silver cyanide (AgCN) (space group P6mm) by rev-vdW-DF2 => cell volume per atom 17.5 Å3/atom
URhIn (space group P-62m), +0.5% biaxial strain in the (0001) plane by DFT-PBEsol => magnetization M 0.61 μ_B/atom
V₅Ag₇ (space group C2/m), lattice parameters set to V₅Pd₇ values by DFT-PBEsol (remark: doubtful) => average distance from each atom to its closest neighbor 2.642 Å, average of the 12 shortest interatomic distances from the Ag site 2.696 Å
Ca2Au6In (space group Fm-3m) by DFT-r2SCAN => mean density of states in a window of roughly ±0.2 eV centred on E_F 0.237 states/eV per atom
NiSiP₂ (space group P-4m2), (001) in-plane biaxial strain of -1% by DFT-r2SCAN => mean density of states in a window of roughly ±0.2 eV centred on E_F 0.358 states/eV per atom, average Fermi velocity 5.246 10⁵ m/s, strain energy E_s 1.455 meV/atom, average in-plane stress (tensile positive) -1.499 GPa
Np2Rh2In (space group P4/mbm) by rVV10 => E_f -0.46 eV atom⁻¹
SnTeS₄ (space group P2/m), sheared by +1.5% between the [100] and [010] axes by HSE06+D3 => CBM effective mass 0.45 m_0
Li₃NbS₂Se₂ (space group Cmm2) by PBE0 => computed E_gap 4.15 eV